DFT results

According to r2SCAN, ZnSnSbBi in R3m has a length of lattice vector a of 4.550 Å, a c of 22.14 Å, a volumetric mass density of 6.463 g/cm^3, an average nearest-neighbor distance of 2.743 Å and a minimum atomic pair distance r_min of 2.678 Å.
At the r2SCAN+D3(BJ) level, a carbon dopant on a nitrogen site (CN) (site 2 of 8) in Ga3AlB4N8 in Pm (6.25% C) shows a length of lattice vector a of 4.440 Å, a lattice constant b of 2.678 Å, a c of 11.68 Å, a mean distance between the dopant and its 3 nearest neighbours of 1.937 Å and a per-atom volume change ΔV/V0 of -0.042 %.